| Compound | Space group | Case | Functional | Remark | Result |
|---|---|---|---|---|---|
| gaseous AlH3(OH2) | - | name: aquatrihydridoaluminium | B2GP-PLYP-D3(BJ)//ωB97X-D3(BJ) | not checked against measurements; the ion is at best metastable | anion vertical detachment energy (the anion is in loosely held pieces) 1.39 eV |
| (1 0 2)-oriented Ni2Si surface | #62 | outer planes as cut: Ni/Ni/Si/Si at depths of 0.0/0.5/0.7/0.8 Å, axes: 5.0 × 3.7 × 7.0 Å | RPBE//rev-vdW-DF2 | not checked against measurements | surface energy (at mid-range chemical potentials) 1.65 J/m2 |
| CoCp(CO)2 adsorbed on bare C54-TiSi2(001) | - | molecularly adsorbed at 0.64 per nm² | rev-vdW-DF2 | the thin slab distorts; the surface is metastable, as it has a lower form; at best metastable, as a reacted form is lower in r2SCAN+rVV10; a bond of the surface opens | shortest bond from adsorbate C to surface Ti 2.13 Å |
| shorted metal-ferroelectric-metal structure of Pca2_1 Hf0.5Zr0.5O2(001) with O-terminated IrO2(100) as top and bottom electrodes | - | 8 cation planes thick, ordered alloy, rutile IrO2 strained to fit the film, abrupt single-domain model, polarization counted from cubic fluorite, polarized from bottom to top, with one O moved from the film's outermost layer into the electrode at the top interface, one per 79 Å², neutral cell | RPBE on r2SCAN+rVV10 geometries | not checked against measurements; an electrode reconstructed; an unfinished lab check has two electrodes in the wrong order; the film became distorted at an interface | energy to move that O into the electrode 4.72 eV |
| otherwise H-passivated (110) surface of Ge | - | band of the antisymmetric C-H stretch of CH3 bonded to Si (2 modes per cell) at the reacting site after the step SiH3CH3(g) → SiH2CH3* + H* (at two bonded surface atoms (bare Ge and bare Ge)), cell area 1.4 nm² | r2SCAN+rVV10 | not checked against measurements; this method's intensities are noisy on Si and Ge, and weak ones by twofold or more; the product may have lower forms | infrared intensity (per cell, field normal to the surface) 3.5 km/mol |
| fragmentation of a free SrO molecule into atomic strontium and the O⁻ anion upon electron capture | - | - | CCSD(T)//ωB97X-D3(BJ) | not checked against measurements | thermochemical threshold energy at 0 K 2.72 eV |
| C-type Y2O3 | - | N_O, charge +2, spin 1/2, about C1 symmetry, nucleus: Y with 5 O at 2.20 to 2.27 Å and 1 N at 2.30 Å, 2.3 Å from the atom with the most spin | PBEsol on HSE06 geometries | - | net spin on the atom (in its Voronoi cell) -0.004 electrons |
| SiBr3N(CH3)2(ads) → SiBr2N(CH3)2(ads) + Br(ads) on Si-terminated tetragonal WSi2(112) | - | - | harmonic transition-state theory on RPBE//rev-vdW-DF2 | - | log10 of the backward rate constant in s⁻¹ (300 °C, per site at unit coverages) -5.8; log10 of the reaction probability per collision from the gas (300 °C) -15.8 |
| surface-hydroxylated m-HfO2(-111) (2.3 OH_t and 2.3 OH_br per nm²) | - | C atom (in C6H6N; bonded to N and 2 C) of the adsorbed product of the step OH* + aniline → NHPh* + H2O, areal coverage of 0.76 per square nanometer | HSE06 ΔSCF on r2SCAN+rVV10 geometries | its lab check passed, but had no case like this; the product may have lower forms | core-level C 1s binding energy (from the vacuum level of the adsorbate-free surface, calibrated to one measured line) 290.54 eV |
| MoSi2(10-11) surface reaction PH2* → PH* + H* (hexagonal crystal structure, Si-terminated slab) | - | - | optB88-vdW//rev-vdW-DF2 | the same calculation in rev-vdW-DF2 missed its lab check; the surface itself rearranges; the saddle is mainly another motion than the bond's breaking | activation barrier from the adsorbed reactant 0.78 eV |
| first transition state in the aqueous cleavage of the Si-Si bond of SiH(SiH3)2-SiH3 (a cluster model of silicon) by HF2⁻ | - | 3 further explicit waters, etchant at 1 mol/L, associative path; at this point: Si-F forms and 2 H transfers | ωB97M-V/SMD//B3LYP-D4 | - | Si-Si Wiberg bond order (bond to the leaving group) 0.86; intrinsic atomic orbital charge on the central Si 0.26 e; intrinsic atomic orbital charge on the leaving Si 0.23 e; Si-F Wiberg bond order (forming bond) 0.18 |
| vacancy-compensated Mg-doped Pca2₁ Hf0.5Zr0.5O2, Mg on 6.25% of cation sites and vacancies on 3.12% of O sites | - | (111)-oriented film, ε = +2% (biaxial), one Hf15Zr15Mg2O62 special quasirandom structure, monodomain, x1 along the long cell axis, x3 along P referenced to fluorite | DFT-LDA | not checked against measurements | elastic constant C11 317 GPa; elastic constant C22 374 GPa; elastic constant C33 378 GPa; elastic constant C23 125 GPa; elastic constant C13 98 GPa; elastic constant C12 124 GPa |
| a shorted capacitor of wurtzite GaN (0001) between Ti(0001) electrodes | - | 8 cation planes thick, hcp Ti strained to fit the film, single domain | PBEsol with a finer k-mesh on r2SCAN+rVV10 geometries | the same calculation in HSE06 missed its lab check; an electrode reconstructed; an interface reacted; carriers spilled into the film in r2SCAN+rVV10, so barriers and fields reflect a pinned band edge, not the interface; in GaN, electron barriers came out too high and hole barriers too low | electron barrier (interface that the polarization points away from) -0.18 eV; electron barrier (interface that the polarization points toward) 0.98 eV; hole barrier (interface that the polarization points away from) 2.06 eV; hole barrier (interface that the polarization points toward) 0.90 eV |
| the gas-phase reaction Se(NEtMe)2 + NH3 → Se(NH2)(NEtMe) + HNEtMe | - | - | r2SCAN-D4//PBE0-D3(BJ) | not checked against measurements | reaction enthalpy at 298 K 13.7 kJ/mol |
| the gas-phase dissociative ionization e⁻ + Pt(CO)3(PH3) → Pt(CO)2(PH3)⁺ + CO + 2 e⁻ | - | - | r2SCAN-D4//ωB97X-D3(BJ) | not checked against measurements | thermochemical threshold energy at 0 K 8.72 eV |
| reaction Ru(C2H5)Cp(CO)2* → Ru(cyclo[CCHCHCHCH])(C2H5)(CO)2* + H* on Ru(0001) | - | - | harmonic transition-state theory on optB88-vdW//rev-vdW-DF2 | the same calculation in rev-vdW-DF2 missed its lab check on barriers | log10 of the forward rate constant in s⁻¹ (200 °C) 11.3; log10 of the forward rate constant in s⁻¹ (300 °C) 11.6; log10 of the forward rate constant in s⁻¹ (400 °C) 11.8; log10 of the reaction probability per collision from the gas (300 °C) 0.0 |